DFT results

crystal; space group; system; functional; remark; result
Ni(EtCp)2 adsorbed on Al/Ni-terminated NiAl(110) precovered with 11.0 H per nm²; -; in-plane cell area 1.64 nm²; r²SCAN+rVV10//rev-vdW-DF2; the same calculation in rev-vdW-DF2 missed its lab check on clean surfaces; "adsorption energy (negative if bound) -0.90 eV; change in adsorption energy from the clean surface (positive if weaker) 0.13 eV"
Ni2Al3; P-3m1; Nb on Ni's site, rich limits set by the pure elements or spontaneous vacancies, ignoring other compounds; RPBE on r²SCAN geometries; "not checked against measurements; may not be converged with the cell's size"; "solution energy (Ni-rich, Nb from bulk Nb) 3.51 eV; solution energy (Al-rich, Nb from bulk Nb) 2.03 eV"
β-Ga2O3; C2/m; Rh on Ga's site, on the Ga site with 6 O neighbours at a mean 2.00 Å, net spin 2 μB at charge +2 and 1 μB at charge +1; DD-r²SCAN + one-dimensional multiphonon theory with HSE06 coupling; "the host also self-traps holes; the repulsion is overstated; such values missed their lab check badly, and real capture can be far faster"; direct multiphonon capture cross-section at 300 K (hole capture at charge +1) 4e-21 cm²
Ti5Si3; P63/mcm; Cr on Si's site, rich limits set by the pure elements or spontaneous vacancies, ignoring other compounds; optB86b-vdW on r²SCAN geometries; not checked against measurements; "solution energy (Ti-rich, Cr from bulk Cr) 0.93 eV; solution energy (Si-rich, Cr from bulk Cr) 3.00 eV"